First-principles data

1. clean (100) surface of TiN, reaction InCp → C5H4In* + H* (by C-H scission, on the surface's metal atoms; InCp = (cyclopentadienyl)indium), 1.16 nm² periodic slab model: r2SCAN+rVV10 (remark: its electronic state is in doubt) q$_{Bader}$ of the reacting Ti atom at the transition state 1.89 e, q$_{Bader}$ of the reacting C atom at the transition state -0.40 e, q$_{Bader}$ of the reacting H atom at the transition state -0.23 e
2. bare rutile TiO2(110), etch step CH2F2(g) → CH2F (on 1 O and 1 Ti) + F (on 1 Ti) (CH2F2 breaking its C-F bond), 1.15 nm² cell: r2SCAN+rVV10 (remark: sensitive to the slab's thickness) q$_{Bader}$(Ti, reacting atom) at the TS 2.39 e, q$_{Bader}$(O, reacting atom) at the TS -1.08 e, q$_{Bader}$(C, reacting atom) at the TS 0.92 e, q$_{Bader}$(F, reacting atom) at the TS -0.65 e